DFT results

Within MS-B86bl, MgTiZn6 [P4/mmm] is found to have a density of states within about 0.2 eV of the Fermi level of 0.586 states/eV per atom.

Within r²SCAN, TaIr2In [I4/mmm, No. 139] is found to have a density of states within about 0.2 eV of the Fermi level of 0.248 states/eV per atom, a mean Fermi velocity of 3.687 10⁵ m/s, a Drude plasma energy (along c) of 4.318 eV and a resistivity times mean free path, ρλ (along c) of 18.30 10⁻¹⁶ Ω m².